## monoclinic HfO2 (space group P21/c), Sr atom occupying a Hf lattice site complexed with a Li interstitial defect (Sr_Hf–Li_i), charge 0, spin 1/2, about C1 symmetry, nucleus: Hf with 7 O at 2.02 to 2.21 Å, 2.2 Å from the atom with the most spin
DFT-HSE06 results
remark: this charge is never the stable one; the isotropic part lacks core polarization
¹⁷⁷Hf HFC principal value Aii (lowest in magnitude): -8.64 MHz
¹⁷⁷Hf A-tensor eigenvalue of intermediate magnitude: -8.71 MHz
principal component of A(¹⁷⁷Hf) with the largest absolute value: -9.75 MHz